HSE predicts that CsHf2(PO4)3 (R-3c) has a calculated least direct gap of 7.12 eV.
r2SCAN+U gives AlCrW2O8 (P2/c, #13) a formation energy of -2.42 eV/atom.